First-principles data

Within DFT-HSE06, BaB6 (space group Pm-3m) is found to have a B0 of 152 GPa.
Within PET-MAD-S 1.6 (machine-learned potential), Pb2Sn4ZnCdTe8 (space group Fmmm) is found to have a B0 of 39 GPa.
Within SevenNet-0 (machine-learned potential), F₆SnTi (space group No. 225) is found to have a B0 of 44 GPa.
CoPtY₂ (space group No. 123) was studied in SevenNet-l3i5 (machine-learned potential), where its B0 equals 92 GPa.
Within MACE-MPA-0 (machine-learned potential), ordered Ti₀.₇₅Hf₀.₂₅C (space group No. 65) is found to have a B0 of 251 GPa.
Mo2Ag2CuAl3 (space group P4mm) was studied in DFT-r2SCAN, where its B0 equals 152 GPa.
LiInGeSe4 (space group I-4) was studied in PET-OMat-S (machine-learned potential), where its B0 equals 21 GPa.
GaSn₂Ti₃Zr₃ (space group No. 189) was studied in DFT-PBEsol, where its B0 equals 122 GPa.